Simulation summary

Sc3RuIn (Fmmm, no. 69) by r2SCAN → colour CIELAB (L*) 77, colour CIELAB (a*) 0.00, colour CIELAB (b*) 4, colour CIELAB (C*) 4
Ta4Nb3 (R-3m, no. 166) by r2SCAN → colour CIELAB (L*) 72, colour CIELAB (a*) 3, colour CIELAB (b*) -5, colour CIELAB (C*) 6